Simulation summary

A Cr_V^{0} center in MgVCrO4 (space group Imma) (28 atoms per supercell) was studied in PBEsol, where its net spin moment of the cell equals 3 μB and its largest spin moment on one atom equals 2.655 μB.
An Au_Pt center in half-Heusler ScPtSb (space group F-43m) (substitution level 1/8) was studied in r2SCAN (remark: doubtful), where its net spin moment of the cell equals 0.249 μB and its largest spin moment on one atom equals 0.012 μB.
Within PBEsol+U, a Sn_Ga center in a sheet of nickel gallium sulfide (substitution level 1/8) (remark: not the ground state; doubtful: the moment doesn't fit the electron count, so bands are partly filled on this k-mesh) is found to have a net spin moment of the cell of 7.875 μB and a largest spin moment on one atom of 1.581 μB.
Within PBE, Ti substituting for Bi in BiFe2AlO6 (space group R3) (1 in 4) (remark: doubtful) is found to have a net spin moment of the cell of 0.331 μB and a largest spin moment on one atom of 3.468 μB.
Within PBE+D3(BJ), a Ga_Si center in α-quartz silica (space group P3221) (substitution level 1/9) is found to have a net spin moment of the cell of 1 μB and a largest spin moment on one atom of 0.188 μB.
Within WC, a H_i^{0} center in L12 Ni3Fe (space group Pm-3m) (32 atoms per supercell) (remark: doubtful) is found to have a net spin moment of the cell of 38.53 μB.
A V_N^{0} center (site 7 of 8) in ordered Sn0.5Ge2.5N4 (space group Pm) (28 atoms per supercell) was studied in r2SCAN (remark: doubtful), where its net spin moment of the cell equals 0.333 μB and its largest spin moment on one atom equals 0.023 μB.
Within HSE06, a Cd_In center in InGa3TeSe3 (space group P3m1) (substitution level 1/4) (remark: doubtful) is found to have a net spin moment of the cell of 0.000 μB and a largest spin moment on one atom of 0.000 μB.
Within PBEsol, P substituting for Si (site 5 of 9) in GeSi3 (space group P3m1) (1 in 27) (remark: doubtful) is found to have a net spin moment of the cell of 0.000 μB and a largest spin moment on one atom of 0.000 μB.
Within PBEsol, a Te_I center (4-fold site) in Na4BaS2I2 (space group P4/mmm) (x_Te = 25%) is found to have a net spin moment of the cell of 0.947 μB and a largest spin moment on one atom of 0.210 μB.
Within r2SCAN+D3(BJ)-ATM, a C_N center (site 4 of 6) in In2GaAl3N6 (space group P3m1) (substitution level 1/18) is found to have a net spin moment of the cell of 1 μB and a largest spin moment on one atom of 0.399 μB.
Within PBE, an Al_Sn center (next to 6 Se) in a sheet of ordered SnSe1.5S0.5 (substitution level 1/12) (remark: doubtful) is found to have a net spin moment of the cell of 1 μB.
Sb substituting for Se in Cd2SeTe (space group R3m) (1 in 7) was studied in PBEsol (remark: doubtful: the moment doesn't fit the electron count, so bands are partly filled on this k-mesh), where its net spin moment of the cell equals 0.777 μB and its largest spin moment on one atom equals 0.117 μB.
Within PBE+D3(BJ), an In_Ge center (4-fold site) in cubic spinel germanium nitride (x_In = 8.33%) (remark: doubtful: the moment doesn't fit the electron count, so bands are partly filled on this k-mesh) is found to have a net spin moment of the cell of 0.813 μB and a largest spin moment on one atom of 0.043 μB.
Within PBE+U, a Cu_Zn center in MgCdZnO3 (space group P3m1) (substitution level 1/4) is found to have a net spin moment of the cell of 1 μB and a largest spin moment on one atom of 0.682 μB.
A V_Sn^{0} center in potassium stannate (space group Pnma) (24 atoms per supercell) was studied in LDA, where its net spin moment of the cell equals 2 μB and its largest spin moment on one atom equals 0.433 μB.